DFT results

Hg3TaClF5 (Cm)
functional: r2SCAN+rVV10
average volume per atom: 18.5 Å^3/atom